Calculated properties

At the PET-OMAD-S (machine-learned potential) level, the magnesium tungsten sulfide MgWS4 in P2/c, no. 13 shows a lowest optical phonon at the zone centre (negative if imaginary) of 50.57 cm⁻¹.
According to HISS, potassium aluminate in Pna2_1, no. 33 has a lowest optical phonon at the zone centre (negative if imaginary) of 68.13 cm⁻¹.
At the DFT-HSE06 level, AlB2-type chromium diboride (+0.75% shear strain between [1-100] and [11-20]) shows a lowest optical phonon at the zone centre (negative if imaginary) of 424.5 cm⁻¹.
At the DFT-HSE06 level, BaIrSiO6 in P312, no. 149 shows a lowest optical phonon at the zone centre (negative if imaginary) of 87.72 cm⁻¹.
At the Stillinger-Weber (force field) level, ordered CdS0.25Se0.75 in R3m, no. 160 shows a lowest optical phonon at the zone centre (negative if imaginary) of 51.66 cm⁻¹.
According to DFT-PBEsol, the cadmium beryllium telluride CdBe4Te5 in I-4m2, no. 119 has a lowest optical phonon at the zone centre (negative if imaginary) of 39.68 cm⁻¹, a mean electronic relative permittivity of 7.881 and a long-wavelength refractive index (mean over directions) of 2.807.
At the DFT-PBEsol level, InGa2AsSb2 in P3m1, no. 156 (-1.5% biaxial strain in the (10-10) plane) shows a lowest optical phonon at the zone centre (negative if imaginary) of 31.07 cm⁻¹.
At the PET-OMat-S (machine-learned potential) level, the yttrium zinc silicide Y4ZnSi3 in P4/mmm, no. 123 shows a lowest optical phonon at the zone centre (negative if imaginary) of 69.62 cm⁻¹.